DFT results

According to MACE-MPA-0 (machine-learned potential), Fe5Co3Pd2 (C2/m) has a shear modulus (Hill average) of 45.54 GPa, a Young's modulus (Hill average) of 125.3 GPa, a highest zone-centre vibration of the computed cell of 242.5 cm⁻¹, a Poisson's ratio (Hill average) of 0.376, a longitudinal speed of sound in a polycrystal of 5.111 km/s and a transverse speed of sound in a polycrystal of 2.276 km/s. According to TM, RhPtPdSn (Pmmm) has a density of states within about 0.4 eV of the Fermi level of 0.768 states/eV per atom. According to BLYP, Sc4Ru3Si (P4/mmm) (remark: doubtful: it includes the strain energy of another functional's geometry) has a formation energy of -0.63 eV/atom. According to LDA, the (11-20) surface of In2Ga2BAs5 (R3m) (8.0 Å film) has an ionization potential of 4.94 eV. According to BEEF-vdW, Ba6NO3F2 (C2/m) has a density of states within about 0.4 eV of the Fermi level of 0.202 states/eV per atom. According to r2SCAN+SOC, a neutral tellurium-on-selenium antisite defect (next to 1 Mg and 3 Zn) in MgZn3Se3Te (P3m1) (32-atom supercell, elemental reference states) (remark: doubtful: it includes the strain energy of another functional's geometry) has a formation energy of 0.59 eV. According to LDA, Hf2Zr2FeNiAs2 (Pm) (remark: doubtful: it includes the strain energy of another functional's geometry) has an energy of mixing from Zr4FeNiAs2 and Hf4FeNiAs2 in the Pm structure of 1.481 meV/atom. At the HISS level, the ordered Ge0.8Si0.2(001) surface (I4_1/amd) (14.0 Å thick hydrogen-passivated film) shows an electron affinity of 3.31 eV. At the BLYP level, HfWN2 (P-6) (remark: doubtful: it includes the strain energy of another functional's geometry) shows a formation energy of -1.13 eV/atom. At the HSE06 level, CuAuAl2Se4 (I-4) shows a density of 5.686 g/cm³, a mean distance to the nearest neighbour of 2.432 Å, a lattice constant a of 5.753 Å, a lattice constant c of 11.12 Å, a mean distance from Cu to its 4 nearest neighbours of 2.460 Å and a mean distance from Au to its 4 nearest neighbours of 2.604 Å. According to BEEF-vdW, NiCu2Sn4 (C2/m) has a density of states within about 0.2 eV of the Fermi level of 0.351 states/eV per atom. According to PBEsol+DMFT, a tin-on-germanium substitution in Li2VGeO5 (P4/nmm) (1 out of 4) has a largest lasting moment of a d shell in the paramagnet of 1.028 μB and a largest instantaneous moment of a d shell of 1.589 μB. At the r2SCAN+rVV10 level, FrMnBr3 (P63/mmc) (remark: not the ground state) shows an electron effective mass of 1.56 m_e. According to WC, the (110) surface of Zr2Pd2AlSb (I-42d) (8.8 Å film) (remark: doubtful: it includes the strain energy of another functional's geometry) has a surface energy of 1.88 J/m2. According to PBEsol, MoRh5Ga4 (P4/mmm) (remark: without LO-TO splitting) has a highest zone-center phonon of 242 cm-1. At the vdW-DF-cx level, the ordered Mg0.5Zn0.5La(110) surface (P4/mmm) (10.7-Å-thick slab) shows a work function of 2.19 eV. According to r2SCAN-L, lanthanum lutetium oxide (LaLuO3) (C2/m) (remark: doubtful: it includes the strain energy of another functional's geometry) has an energy of mixing from Lu2O3 and La2O3 in the P-3m1 structure of 41.02 meV/atom. At the DD-r2SCANH level, a neutral iodine vacancy in Ca2PbI6 (P-31m) (27-atom host supercell) shows a calculated gap between filled and empty levels of 2.325 eV, a net spin moment of the cell of 1 μB and a largest spin moment on one atom of 0.253 μB. At the r2SCAN+rVV10 level, V2OF4 (C2/c) (remark: doubtful) shows a hole mass (harmonic mean over directions) of 7.724 m_e. At the MACE-MPA-0 (machine-learned potential) level, CrTaC2 (P4/mmm) shows a lowest optical phonon at the zone centre (negative if imaginary) of -132.8 cm⁻¹. According to mBEEF, a gallium-on-zinc substitution (site 1 of 3) in Hf6CuZn5 (C2/m) (1 out of 10) has a density of states within about 0.4 eV of the Fermi level of 0.574 states/eV per atom. At the SevenNet-0 (machine-learned potential) level, a neutral Pt-on-Ge antisite (3-fold site) in La3Pt2Pd2Ge4 (Immm) (33-atom cell, from the pure elements) shows a formation energy of 0.06 eV. According to PET-OMat-S (machine-learned potential), the neutral hydrogen interstitial in triiron aluminide (Fe3Al) (Fm-3m) (32-atom supercell, Al-rich conditions) has a formation energy of 0.35 eV. At the PBEsol level, an arsenic-on-sulfur substitution (site 4 of 4) in In3GaS4Te2 (Cm) (1 out of 12) shows a density of states within about 0.4 eV of the Fermi level of 0.149 states/eV per atom.